Calculated properties

| Formula | Space group | System | Method | Remark | Result | measured |
|---|---|---|---|---|---|---|
| Ni2VSi | Pmm2 | - | GGA-PBE | - | lowest zone-center optical phonon frequency (negative if imaginary) 119.2 cm⁻¹ | - |
| Co2NiSi6 | P-3m1 | biaxially strained by -3.6% in the (0001) plane | SevenNet-0 (machine-learned potential) | - | lowest zone-center optical phonon frequency (negative if imaginary) 86.58 cm⁻¹ | - |
| Sb2SeTe2 | - | sheet, +2.4% biaxial strain in its plane | PET-MAD-S 1.6 (machine-learned potential) | - | lowest zone-center optical phonon frequency (negative if imaginary) 39.87 cm⁻¹ | - |
| ordered Sn0.5Ge0.5 | P6_3mc | - | PET-OMAD-S (machine-learned potential) | - | lowest zone-center optical phonon frequency (negative if imaginary) 37.17 cm⁻¹ | - |
| MgGa2GeN4 | I-4 | - | GGA-PBEsol | - | lowest zone-center optical phonon frequency (negative if imaginary) 198.9 cm⁻¹; ε∞ (isotropic average) 5.652 | - |
| YTi3N4 | Pm-3m | - | GFN1-xTB (tight binding) | - | lowest zone-center optical phonon frequency (negative if imaginary) 159.8 cm⁻¹ | - |
| Cd2SnSiO6 | R3 | - | MACE-MPA-0+D3(BJ) (machine-learned potential) | - | lowest zone-center optical phonon frequency (negative if imaginary) 108.3 cm⁻¹ | - |
| Ta3MoSi4 | Pm | - | PET-OMat-S (machine-learned potential) | - | lowest zone-center optical phonon frequency (negative if imaginary) 104.8 cm⁻¹ | - |
| AgGaV2O6 | P4/mmm | - | PET-OMat-S (machine-learned potential) | - | lowest zone-center optical phonon frequency (negative if imaginary) -279.9 cm⁻¹ | - |
| Ba2SrZr3O9 | P4/mmm | - | SevenNet-l3i5 (machine-learned potential) | - | lowest zone-center optical phonon frequency (negative if imaginary) -53.17 cm⁻¹ | - |
| CeRu4P12 | Im-3 | at 2 GPa | LDA | - | lowest zone-center optical phonon frequency (negative if imaginary) 89.68 cm⁻¹ | - |
| CdZnTe2 | P-4m2 | - | GGA-PBEsol | - | lowest zone-center optical phonon frequency (negative if imaginary) 42.19 cm⁻¹ | - |
| ordered Mg0.5Cd0.5S | R3m | biaxially strained by -3% in the (10-10) plane | GGA-PBEsol | - | lowest zone-center optical phonon frequency (negative if imaginary) 50.14 cm⁻¹; ε∞ (isotropic average) 5.120; long-wavelength index of refraction (isotropic average) 2.263 | - |
| LiInCl4 | R-3m | at 6 GPa | GGA-PBE | - | lowest zone-center optical phonon frequency (negative if imaginary) -62.12 cm⁻¹ | - |
| ordered Ca0.5Sr0.5Hf0.5Ti0.5O3 | F-43m | - | GGA-PBE | - | lowest zone-center optical phonon frequency (negative if imaginary) -180.2 cm⁻¹; ε∞ (isotropic average) 5.183 | - |
| Li7Mn4RhO12 | C2 | - | MACE-MPA-0 (machine-learned potential) | - | lowest zone-center optical phonon frequency (negative if imaginary) 72.77 cm⁻¹ | - |
| LiBGeO4 | I-4 | - | GGA-PBE | - | lowest zone-center optical phonon frequency (negative if imaginary) 231.1 cm⁻¹; ε∞ (isotropic average) 3.030; long-wavelength index of refraction (isotropic average) 1.741; optical anisotropy Δn (ne − no) 0.016 | refractive index = 1.6857 (at 589 nm, middle principal value) |
| Na2CuSi2O6 | P2_1/c | - | SevenNet-0 (machine-learned potential) | - | lowest zone-center optical phonon frequency (negative if imaginary) 67.16 cm⁻¹ | - |
| CdBe2N2 | P-3m1 | - | PET-MAD-S 1.6 (machine-learned potential) | - | lowest zone-center optical phonon frequency (negative if imaginary) 140.6 cm⁻¹ | - |
| cubic perovskite PbMoO3 | Pm-3m | - | PBEsol+U | - | lowest zone-center optical phonon frequency (negative if imaginary) 33.41 cm⁻¹ | - |
| YAlInN3 | P3m1 | - | PET-MAD-S 1.6 (machine-learned potential) | - | lowest zone-center optical phonon frequency (negative if imaginary) 116.6 cm⁻¹ | - |
| TiW | Cmmm | +1% biaxial strain in the (010) plane | EAM (force field) | - | lowest zone-center optical phonon frequency (negative if imaginary) 101.0 cm⁻¹ | - |
| ordered ZnSe0.5Te0.5 | R-3m | - | PET-MAD-S 1.6 (machine-learned potential) | - | lowest zone-center optical phonon frequency (negative if imaginary) -52.89 cm⁻¹ | - |
| IrRhNiAl3 | P3m1 | - | MACE-MPA-0 (machine-learned potential) | - | lowest zone-center optical phonon frequency (negative if imaginary) 131.6 cm⁻¹ | - |
| half-Heusler ScNiSb | F-43m | - | LDA | - | lowest zone-center optical phonon frequency (negative if imaginary) 210.8 cm⁻¹ | - |
| Mg2Cd4BeSe7 | R3m | - | PET-MAD-S 1.6 (machine-learned potential) | - | lowest zone-center optical phonon frequency (negative if imaginary) 22.27 cm⁻¹ | - |
| ZB gallium(III) arsenide | - | uniaxial [111] strain of +2%, laterally clamped | GFN1-xTB (tight binding) | - | lowest zone-center optical phonon frequency (negative if imaginary) 199.7 cm⁻¹ | - |
| S | P3121 | - | rSCAN | doubtful: it relaxed to a cell whose proportions differ from the given one's by over 8% | lowest zone-center optical phonon frequency (negative if imaginary) 98.71 cm⁻¹ | - |
| hcp copper | - | at a pressure of 3 GPa | PET-OMAD-S (machine-learned potential) | - | lowest zone-center optical phonon frequency (negative if imaginary) 108.2 cm⁻¹ | - |
| Ba2TiSnO6 | P4/mmm | - | GGA-PBE | - | lowest zone-center optical phonon frequency (negative if imaginary) -283.4 cm⁻¹ | - |
| WSe3 | Pm-3m | - | GGA-PBEsol | - | lowest zone-center optical phonon frequency (negative if imaginary) -43.24 cm⁻¹ | - |
| TiNi | P4/mmm | - | GGA-PBEsol | - | lowest zone-center optical phonon frequency (negative if imaginary) 211.7 cm⁻¹ | - |